{"compound": "MgTi₂Rh₃", "space_group": "P4/mmm, no. 123", "method": "PBEsol", "density of states within about 0.4 eV of the Fermi energy [states/eV per atom]": 0.765}
{"compound": "Sc2Te3", "space_group": "R-3", "method": "EV93", "orientationally averaged effective hole mass (harmonic average) [m_e]": 0.216}
{"compound": "HfPt₂S₆", "space_group": "R-3, no. 148", "system": "Bi-on-Hf substitution (Bi_Hf), sublattice concentration 1/4", "method": "r2SCAN", "remark": "doubtful: the moment doesn't fit the electron count, so bands are partly filled on this k-mesh", "net spin magnetisation per cell [Bohr magnetons]": 0.789, "maximum site-projected spin moment [Bohr magnetons]": 0.072}
{"compound": "Sc₂RuBi", "space_group": "P4/mmm, no. 123", "method": "PBEsol", "cell volume per atom [Å3/atom]": 21}